Computed values

With PBEsol on r2SCAN geometries, we obtain for O on C's site (2.1 Å into the electrode from the electrode's outer plane; nearest its centre are O at 0.0 Å, Ti at 2.0 Å and Ti at 2.0 Å) in a stack of m-phase HfO2(001) contacted on both sides by Ti3AlC(001) (remark: atoms' shifts narrowly missed their lab check; one small model of the interface; the stack's own moments are left out) an initial-state contribution to the defect-induced Al 2p binding-energy shift ΔEB, averaged over 2 atoms at a distance of 3.5 Å from the defect center of 0.04 eV, an initial-state contribution to the defect-induced Al 2p binding-energy shift ΔEB, averaged over 4 atoms at a distance of 3.6 Å from the defect center of 0.02 eV and an initial-state contribution to the defect-induced C 1s binding-energy shift ΔEB, averaged over 2 atoms at a distance of 4.0 Å from the defect center of 0.03 eV.
With PBEsol on HSE06 geometries, we obtain for interstitial H (charge -1; 0.3 Å into the Al0.25Ga0.75N from the interface at the N face (000-1) of GaN; nearest its centre are H at 0.0 Å, Al at 1.8 Å and Ga at 1.8 Å) in a stack of pseudomorphic Al0.25Ga0.75N/GaN(0001) (remark: atoms' shifts narrowly missed their lab check; one small model of the interface; the alloy is an ordered stand-in) a defect-induced Al 2p BE shift in the initial-state approximation (one atom, 1.8 Å from the defect center) of -0.53 eV, an initial-state contribution to the defect-induced Ga 2p binding-energy shift ΔEB, averaged over 2 atoms at a distance of 1.8 Å from the defect center of -0.69 eV, a mean defect-induced chemical shift of the nitrogen 1s binding energy (initial state, 2 atoms, lower-valued of 2 environments at 2.3 Å from the defect centre) of -0.71 eV, a mean initial-state N 1s core-level shift (CLS) in binding energy due to the defect for 3 atoms at 2.3 Å from its centre (higher in value of 2 inequivalent sets there) of -0.47 eV, a defect-induced N 1s BE shift in the initial-state approximation (one atom, 2.4 Å from the defect center) of -0.71 eV and an initial-state contribution to the defect-induced Ga 2p binding-energy shift ΔEB, averaged over 2 atoms at a distance of 2.6 Å from the defect center of -0.33 eV.
With PBEsol on r2SCAN geometries, we obtain for interstitial H (1.1 Å outside the electrode's outer plane; nearest its centre are H at 0.0 Å, Mo at 1.9 Å and Mo at 2.0 Å) in a stack of Mo(110)/a-Al2O3/Mo(110) (+6.2 O/nm²) (remark: atoms' shifts narrowly missed their lab check; one small model of the interface; the stack has a lower, rebuilt form) a defect-induced Al 2p BE shift in the initial-state approximation (one atom, 3.4 Å from the defect center) of -0.02 eV and a defect-induced Al 2p BE shift in the initial-state approximation (one atom, 3.6 Å from the defect center) of 0.01 eV.
Calculations on interstitial H (charge -1; 0.3 Å into the amorphous SiO2 from the interface; nearest its centre are H at 0.0 Å, Al at 1.6 Å and Al at 2.0 Å) in a stack of bilayer of a-Al2O3 on top of a-SiO2 with PBEsol on HSE06 geometries (remark: atoms' shifts narrowly missed their lab check; one small model of the interface; includes a wider rearrangement of the stack; atoms move off their sites) yield a defect-induced Al 2p BE shift in the initial-state approximation (one atom, 1.6 Å from the defect center) of -0.98 eV, a defect-induced Al 2p BE shift in the initial-state approximation (one atom, 2.0 Å from the defect center) of -0.41 eV, an initial-state ΔBE(O 1s) due to the defect (single atom, lower ΔBE of 2 site types 2.5 Å from defect center) of -1.34 eV, a defect-induced O 1s BE shift without final-state effects (one atom 2.5 Å from the defect center, higher signed value of the 2 site types there) of -0.77 eV, a defect-induced O 1s BE shift in the initial-state approximation (one atom, 2.6 Å from the defect center) of -0.38 eV and an initial-state ΔBE(O 1s) due to the defect (single atom, lower ΔBE of 2 site types 2.7 Å from defect center) of -0.99 eV.
With PBEsol on HSE06 geometries, we obtain for an O vacancy (charge +2; 3.1 Å into the amorphous Al2O3 from the interface; nearest its centre are O at 1.2 Å, Al at 1.7 Å and Al at 1.9 Å) in a stack of bilayer of a-ZrO2 on top of a-Al2O3 (remark: atoms' shifts narrowly missed their lab check; one small model of the interface; includes a wider rearrangement of the stack; atoms move off their sites; the defect has rebonded away from its first site) a defect-induced Al 2p BE shift in the initial-state approximation (one atom, 2.6 Å from the defect center) of 0.99 eV, an initial-state O 1s BE shift due to the defect for the atom with the 3rd highest of 3 distinct values 2.7 Å from its center of 0.27 eV, an initial-state ΔBE(O 1s) due to the defect (single atom, 2nd highest ΔBE of 3 site types 2.7 Å from defect center) of 0.58 eV, an initial-state O 1s BE shift due to the defect for the atom with the highest of 3 distinct values 2.7 Å from its center of 0.95 eV, a defect-induced O 1s BE shift in the initial-state approximation (one atom, 2.9 Å from the defect center) of 0.17 eV and a defect-induced Al 2p BE shift in the initial-state approximation (one atom, 2.9 Å from the defect center) of 0.85 eV.
With PBEsol on HSE06 geometries, we obtain for an O vacancy with added N (charge -1; 0.1 Å into the amorphous InGaZnO4 from the interface; nearest its centre are N at 0.0 Å, Al at 1.8 Å and Ga at 1.9 Å) in a stack of bilayer of a-Al2O3 on top of a-InGaZnO4 (remark: atoms' shifts narrowly missed their lab check; one small model of the interface; includes a wider rearrangement of the stack) a defect-induced Al 2p BE shift in the initial-state approximation (one atom, 1.8 Å from the defect center) of -0.47 eV, a defect-induced Ga 2p BE shift in the initial-state approximation (one atom, 1.9 Å from the defect center) of -0.34 eV, a defect-induced In 3d BE shift in the initial-state approximation (one atom, 2.1 Å from the defect center) of -0.34 eV, a defect-induced Al 2p BE shift in the initial-state approximation (one atom, 2.6 Å from the defect center) of 0.37 eV, a defect-induced Al 2p BE shift in the initial-state approximation (one atom, 2.7 Å from the defect center) of 0.30 eV and a defect-induced O 1s BE shift in the initial-state approximation (one atom, 2.7 Å from the defect center) of -0.28 eV.
Calculations on an O vacancy (charge 0; 3.3 Å into the amorphous Al2O3 from the interface; nearest its centre are Al at 1.6 Å, Al at 1.7 Å and Al at 1.7 Å) in a stack of Al2O3 on In0.5Ga0.5As(001) with cation termination with PBEsol on HSE06 geometries (remark: atoms' shifts narrowly missed their lab check; one small model of the interface; the alloy is an ordered stand-in) yield a defect-induced Al 2p BE shift in the initial-state approximation (one atom, 3.2 Å from the defect center) of 0.15 eV.